At the optPBE-vdW level, barium azide [Fddd] shows a transverse elastic wave velocity in the polycrystal of 1.937 km s⁻¹ and a Debye temperature Θ_D from the average sound velocity of 249.9 K.
According to revTPSS, the yttrium iron silicide YFeSi [P4/nmm] has an electronic DOS in a window of about ±0.2 eV centered on the Fermi energy of 0.807 states/eV per atom.
At the r2SCAN meta-GGA level, the magnesium scandium carbide MgSc2C [R-3m] shows an electrical resistivity at 300 K of 24 micro-ohm cm.
According to DFT (PBEsol), Mg4LaAl3 intermetallic [P4/mmm] has an elastic tensor component C33 of 83.80 GPa, an elastic tensor component C44 of 34.18 GPa, an isotropic Poisson ratio (VRH) of 0.259, a polycrystalline longitudinal sound velocity of 5.600 km s⁻¹, a transverse elastic wave velocity in the polycrystal of 3.195 km s⁻¹ and a Debye temperature Θ_D from the average sound velocity of 368.4 K.
At the HSE06+D3(BJ) level, Bi6S2Se2Te5 [C2/m] shows a calculated bandgap energy of 0.9 eV.
At the DFT (PBEsol) level, PtCu2Al intermetallic [P4/mmm] shows an electronic DOS in a window of about ±0.2 eV centered on the Fermi energy of 0.390 states/eV per atom, a ⟨v_F⟩ of 6.469 10⁵ m/s, a Hill shear modulus of 65.80 GPa, a Young's modulus (Voigt–Reuss–Hill average) of 176.5 GPa, an elastic tensor component C11 of 242.2 GPa and an elastic tensor component C12 of 176.7 GPa.
At the PET-OMat-S+D3(BJ) (machine-learned potential) level, CuGa3As2Te2 [P-4m2] (-0.5% biaxial strain in the (110) plane) shows a volume per atom of 25 Å³/atom.
According to BEEF-vdW, the indium aluminum chloride InAlCl6 [C2] has an enthalpy of formation of -1.4 eV atom⁻¹.
According to r2SCAN meta-GGA, Ti4InO2S [P-6m2] (remark: doubtful: the average over energy may be far from the value at the Fermi level itself, and can even change the other way) has an electronic DOS in a window of about ±0.2 eV centered on the Fermi energy of 0.650 states/eV per atom.
At the HSE06 hybrid DFT level, Li2BeSiTe4 [I-4] (P = 2 GPa) shows a calculated bandgap energy of 2.1 eV.
At the HSE06 hybrid DFT level, Ag2TeBr4I2 [I4/m] shows a density of 4.556 g/cm3, a ⟨d_NN⟩ of 2.796 Å, a cell parameter a of 8.593 Å, a unit-cell edge length c of 9.049 Å and a mean distance d_avg of the 8 nearest atoms from the Ag site of 3.586 Å.
According to DFT (PBEsol), the calcium lanthanum titanium oxide CaLa2TiO6 [R3] has an elastic tensor component C33 of 102.4 GPa, an elastic tensor component C44 of 58.93 GPa, an isotropic Poisson ratio (VRH) of 0.287, a polycrystalline longitudinal sound velocity of 5.703 km s⁻¹, a transverse elastic wave velocity in the polycrystal of 3.118 km s⁻¹ and a Debye temperature Θ_D from the average sound velocity of 435.3 K.
At the HSE06 hybrid DFT level, SrLuCuSe2S [Cmc21] shows a frequency of the highest optical mode at Γ in the computed cell of 267.8 cm^-1 and a mixing enthalpy with respect to Cmcm SrLuCuSe3 and Cmcm SrLuCuS3 of 7.644 meV/atom.
At the PBEsol+DMFT level, CoPd5 intermetallic [P-62m] (+2.25% equibiaxial strain in (10-10), other strain components zero) shows a maximum dynamically screened moment of a d shell in the paramagnetic state of 1.966 μ_B and a largest instantaneous d-shell magnetic moment of 2.075 μ_B.
At the r²SCAN+D4 level, silver selenide [P212121] shows a calculated bandgap energy of 0.0 eV. In experiments on it, the band gap is 0.08 eV (293 K).
According to DFT (PBEsol), SrPbSeO6 [P312] has an enthalpy of formation of -1.3 eV atom⁻¹.